compound; space group; case; theory; remark; surface energy [J/m²]; experimental value
W3Ta(0001) surface; R-3m; 5.6 Å thin film; DFT-LDA; doubtful: it includes the strain energy of another functional's geometry; 3.98; -
Sn2Li5(0001) surface; R-3m; 13.2 Å thin film; DFT (PBE); -; 0.73; -
Sn4Cu(1 1 0) surface; Ccce; 8.3 Å thin film; MACE-MPA-0 (machine-learned potential); -; 0.36; -
rhombohedral Al4C3(11-20) surface; -; 5.0 Å thin film; DFT (PBE); -; 1.93; -
ordered Ba0.5Sr0.5Cl2(1 0 1) surface; P4/mmm; 12.3 Å thin film; DFT (r2SCAN); doubtful: it includes the strain energy of another functional's geometry; 0.19; -
ordered Cd0.5Zn0.5O(0 1 0) surface; Cm; 6.8 Å thin film; MACE-MPA-0+D3(BJ) (machine-learned potential); -; 0.98; -
zinc-blende GaP; F-43m; (110) surface, 9.6 Å film; MS2; doubtful: it includes the strain energy of another functional's geometry; 0.89; surface energy = 1.9 J/m² (zinc-blende, (110) face)
AlNi(11-20) surface; R-3m; 6.8 Å thin film; DFT-LDA; -; 2.11; -
zinc-blende InSb(1 1 0) surface; -; 4.7 Å thin film; MACE-MPA-0 (machine-learned potential); -; 0.33; -
TiLiO2(1 0 0) surface; I4_1/amd; 4.1 Å thin film; DFT (PBE); -; 0.82; -
epsilon-TaN(10-10) surface; P-62m; 10.5 Å thin film; optB88-vdW; doubtful: it includes the strain energy of another functional's geometry; 3.67; -
TaMo; Cmmm; (100) surface, 6.4 Å film; DFT (PBEsol); -; 3.66; -
CuCo(11-20) surface; P-6m2; 8.6 Å thin film; RPBE; doubtful: it includes the strain energy of another functional's geometry; 1.65; -
δ′-Ti2N(0 0 1) surface; -; 6.6 Å thin film; DFT-LDA; -; 2.41; -
ordered Mg0.5Cd0.25Zn0.25O(1 1 0) surface; P4mm; 6.6 Å thin film; DFT (PBE); -; 0.56; -
tetragonal YOCl(1 0 0) surface; -; 5.9 Å thin film; DFT (PBE); -; 0.76; -
Al4CuRu(11-20) surface; R-3m; 4.1 Å thin film; MACE-MPA-0 (machine-learned potential); -; 1.16; -
CrB; Cmcm; (001) surface, 8.7 Å film; WC; doubtful: it includes the strain energy of another functional's geometry; 4.24; -
CaCuP; P63/mmc; (11-20) surface, 4.0 Å film; DFT (PBE); -; 1.00; -
ordered Si0.5Sn0.25Ge0.25(1 1 0) surface; P4/mmm; 8.2 Å thin film; DFT (r2SCAN); doubtful: it includes the strain energy of another functional's geometry; 0.46; -
ordered CdS0.4Se0.2Te0.4(11-20) surface; R3m; 6.5 Å thin film; LAK; doubtful: it includes the strain energy of another functional's geometry; 0.34; -
wurtzite AlP(10-10) surface; -; 13.4 Å thin film; DFT (PBEsol); -; 0.87; -
ZrSiS(1 0 0) surface; P4/nmm; 3.5 Å thin film; DFT (PBE); doubtful: it includes the strain energy of another functional's geometry; 1.01; -
Cr; Im-3m; (111) surface, 5.7 Å film; ADP (force field); doubtful; 2.32; Cr (bcc, Im-3m): mean surface energy = 2.32 J/m² (value for 0 K)
Sn3Sc(0001) surface; P6_3/mmc; 5.6 Å thin film; vdW-DF-cx; doubtful: it includes the strain energy of another functional's geometry; 0.61; -
fcc Pd(1 1 1) surface; -; 4.6 Å thin film; DFT (r2SCAN); doubtful: it includes the strain energy of another functional's geometry; 1.51; Pd (fcc, Fm-3m): mean surface energy = 2.1 J/m²
NbSiC2(11-20) surface; P6_3mc; 4.8 Å thin film; DFT-LDA; doubtful: it includes the strain energy of another functional's geometry; 2.10; -
CdAg2(0 0 1) surface; Immm; 9.0 Å thin film; vdW-DF-cx; doubtful: it includes the strain energy of another functional's geometry; 1.23; -
ordered Ta0.5Nb0.5As0.5P0.5(1 0 0) surface; Imm2; 10.1 Å thin film; DFT-LDA; doubtful: it includes the strain energy of another functional's geometry; 2.79; -
rock-salt PbS(0 0 1) surface; Fm-3m; 8.8 Å thin film; DFT-LDA; -; 0.38; -
ordered Ga0.5Al0.5Sb(11-20) surface; R3m; 8.8 Å thin film; DFT (PBEsol); doubtful: it includes the strain energy of another functional's geometry; 0.59; -
rock-salt NbC; Fm-3m; (001) surface, 17.9 Å film; PW91; doubtful: it includes the strain energy of another functional's geometry; 1.41; NbC (Fm-3m): mean surface energy = 2.35 J/m²